Computed values

adsorbate-free Ru(0001) against model SiOCH (methylated a-SiO<sub>2</sub>, 2.8 Si-bound CH<sub>3</sub> and 1.4 OH per square nanometre), initial uptake of RuO4 after the inhibitor benzotriazole (100 Pa; a full layer wherever it stays), under 10 Pa of precursor
functional: transition-state theory on optB88-vdW//r²SCAN+rVV10 (no better than guessing on published processes)
remark: r2SCAN+rVV10 missed its lab check on sticking probabilities; first steps on ideal surfaces, not a film's selectivity; one patch of a glass that a learned potential made; the slab may have a lower form; this approach missed its lab check on selectivity; uptake on Ru(0001) may be too high; uptake on SiOCH may be too low
log10 of the Ru(0001)/SiOCH uptake rate ratio at 150 °C: 12.0
log10 of the Ru(0001)/SiOCH uptake rate ratio at 250 °C: 10.5
log10 of the Ru(0001)/SiOCH uptake rate ratio at 350 °C: 9.5